Calculations on Ag₅Au₄Zn₂ in P2/m with r²SCAN yield an unscreened Drude ħω_p of 6.36 eV, a minimum Drude plasma frequency over polarization directions of 5.71 eV, a −ε1/ε2 at 633 nm of 1.8, a total solar absorptance of an opaque surface of 21 %, a visible light transmittance of a 10 nm film of 38 % and a bandwidth of hyperbolic dispersion of 0.00 eV.
Calculations on AlTi₄S₈ in R3̄m with r²SCAN yield a mean Al Bader volume of 5.1 Å3, a mean Ti Bader volume of 9.1 Å3 and a mean S Bader volume of 24.7 Å3.